{"compound": "AlB₃N₄", "space_group": "P4̄m2", "system": "pressure: 3 GPa", "method": "PET-OMAD-S (machine-learned potential)", "mean phonon thermal conductivity κph at a temperature of 300 K [W/(m·K)]": 199.0, "κL (⊥ c, 300 K) [W/(m·K)]": 234.8, "lattice thermal conductivity κL along c at 300 K [W/(m·K)]": 127.4, "direction-averaged lattice contribution to the thermal conductivity at 300 K with every element isotopically pure [W/(m·K)]": 219.8}
{"compound": "Ti₂Rh₄Ni₂B", "space_group": "I4/mmm", "method": "PBEsol+DMFT", "calculated band gap Eg [eV]": 0.0}
{"compound": "V4Ga2CN", "space_group": "P-3m1", "method": "PET-MAD-S 1.6 (machine-learned potential)", "bulk modulus B0 [GPa]": 162}
{"compound": "AgGaSe₂O₈", "space_group": "C2/m", "system": "(001) biaxial strain, ε = -1%", "method": "r²SCAN+D3(BJ)-ATM", "mean atomic volume [Å3/atom]": 13}
{"compound": "Nb₂Pd", "space_group": "I4/mcm", "system": "(001) biaxial strain, ε = -0.8%", "method": "MACE-MPA-0 (machine-learned potential)", "remark": "without LO-TO splitting", "highest phonon wavenumber at q = 0 (without LO–TO splitting) [cm^-1]": 254}
{"compound": "CaSn4", "space_group": "I4/mmm", "method": "HSE06", "ΔEf [eV per atom]": -0.1}
{"compound": "MgO₂", "space_group": "Cmcm", "method": "MACE-MPA-0+D3(BJ) (machine-learned potential)", "lowest zone-center optical phonon frequency (negative if imaginary) [cm^-1]": -91.52}
{"compound": "CrB", "space_group": "Cmcm", "method": "HSE12s", "electronic density of states near the Fermi level (within about 0.2 eV) [states/eV per atom]": 0.421, "average Fermi velocity [10⁵ m/s]": 4.938}